Within mBEEF, ordered Sn$_{0.25}$Ge$_{0.75}$Te (Amm2) (remark: doubtful: it includes the strain energy of another functional's geometry) is found to have a formation energy from the elements of 0.02 eV/atom.
Zirconium replacing vanadium (next to 1 Rh and 13 V) in V$_7$Rh (I4/mmm) (1 in 28) was studied in DFT (PBEsol), where its substitutional energy equals 1.37 eV.
Within HSE06 hybrid DFT, Mg4In4Sn (I4/mmm) is found to have a calculated bandgap energy of 0.00 eV.
A neutral O interstitial in HfZr3Sb2As2 (P3m1) (32-atom cell, from the pure elements) was studied in r2SCAN meta-GGA (remark: doubtful), where its formation enthalpy equals -1.85 eV.
A neutral palladium monovacancy (site 3 of 5) in Sc$_3$Pd$_{12}$Sn (P4/mmm) (32-atom cell) was studied in r2SCAN meta-GGA, where its mean radial displacement of the defect's first coordination shell (positive outward) equals -0.030 angstrom and its maximum displacement of a host atom from its unrelaxed position equals 0.052 angstrom.
Within HSE06 hybrid DFT, a (100)-oriented surface of TiVW (P4/nmm) (9.3 Å film) is found to have a calculated bandgap energy of 0.00 eV.
Sr$_8$ZnAg (Cmmm) was studied in DFT (PBEsol), where its mean atomic volume equals 41.8 Å3/atom.
Experimentally, undoped La2Se3 (I-43d) has a band gap of 2.3 eV. Phosphorus replacing selenium in La$_2$Se$_3$ (R-3c) (16.7% P) was studied in DFT (PBEsol), where its calculated largest spacing between adjacent energy levels near the Fermi level equals 1.507 eV and its calculated HOMO-LUMO energy gap ΔE$_{HL}$ equals 0.123 eV.